- InGaZnO4 (space group P2/m), S on O's site, Ga and Zn ordered in rows, charge +1, spin 1/2, on the O site with 2 Ga and 2 Zn at a mean 2.03 Å, about Cs symmetry, nucleus: In with 6 O at 2.14 to 2.24 Å, 4.64 Å from the atom with the most spin, mean of 2 alike: PBEsol on HSE06 geometries (remark: this charge is never the stable one) indium-115 quadrupole coupling constant eQV_zz/h 195 MHz, net unpaired spin inside the atomic Voronoi polyhedron 0.000 electrons
- cubic In2O3, Ga(In), charge +1, spin 1/2, on the In site with 6 O at a mean 2.18 Å, about C1 symmetry, nucleus: In with 6 O at 2.11 to 2.34 Å, 2.34 Å from the atom with the most spin: PBEsol on HSE06 geometries indium-115 quadrupole coupling constant eQV_zz/h 169 MHz, net unpaired spin inside the atomic Voronoi polyhedron -0.004 electrons